Calculations on Sr2P2S6 (P21/c) with r2SCAN shifted to the HSE06 gap yield a RI at 589 nm (along b) of 2.24, a refractive index at 589 nm in a direction 46° from the a axis of 2.27 and a refractive index n for 589 nm light polarised at 12° to the c axis of 2.31. With r2SCAN+SOC, we obtain for C15H14N2O4 (C2/c) a magnitude of the valence-band spin splitting of 0.00 meV, an α (VB spin splitting) of 0.00 eV Å, an energy separation of the spin-split conduction bands of 0.00 meV and a spin-splitting strength α in the conduction band of 0.00 eV Å. With r2SCAN+rVV10 shifted to the HSE06 gap, we obtain for Cl₂F₄SnTl₂ (C2/m, #12) a refractive index n for 589 nm light polarised at 25° to the c axis of 1.85, a RI at 589 nm (along b) of 1.88 and a refractive index at 589 nm in a direction 21° from the a axis of 1.91. With r2SCAN+rVV10, we obtain for C₁₂H₂₀CuN₁₂Na₂O₁₈ (P1̄, #2) a Cu 3d orbital occupancy per atom of 9.2, a centroid of the occupied Cu 3d PDOS (E_VBM = 0) of -2.14 eV, a C 2p orbital occupancy per atom of 1.7, a centroid of the occupied C 2p PDOS (E_VBM = 0) of -7.16 eV, an O 2p orbital occupancy per atom of 4.8 and a centroid of the occupied O 2p PDOS (E_VBM = 0) of -3.77 eV. With HSE06 hybrid DFT, we obtain for Cm2GeCl2 (P-3m1) a calculated band-gap energy of 0.51 eV. Calculations on AlCrH₆K (P6̄m2, #187) with r2SCAN+SOC yield a magnetic anisotropy constant K of -0.54 MJ/m³ and a MAE of -0.33 meV per magnetic atom. With r2SCAN+rVV10, we obtain for Cl₈IrNa₂Tl (P2/m, #10) a m_h at 7° to [001] of 2.0 m0 and a m* of holes at 7° from the normal to (100) of 7.0 m0. With r2SCAN meta-GGA, we obtain for BaHfO₇Si₂ (C2, #5) a minimum silicon–oxygen bond distance d_min of 1.61 Å, a minimum hafnium–oxygen bond distance d_min of 2.04 Å and a minimum barium–oxygen bond distance d_min of 2.52 Å.